Calculated properties

Q: What does r2SCAN give for La2Rh (R-3m) (-2.4% biaxial strain in the (0001) plane)?
A: The density of states within about 0.2 eV of the Fermi level is 0.996 states/eV per atom, the mean Fermi velocity is 3.643 10⁵ m/s, the energy relative to the unstrained cell is 5.542 meV/atom and the mean in-plane stress, positive in tension is -1.321 GPa.